* hydroxylated m-ZrO2(-111) (4.5 bridging OH nm⁻²) after exchange of 1.5 OH nm⁻² for Br, 1.33 nm² surface cell: r²SCAN+rVV10 (remark: from a provisional projection) average Br–Zr ICOHP of added Br bonded to 1 Zr -2.80 eV, ⟨ICOBI⟩(Br–Zr), added Br, CN_Zr = 1 0.50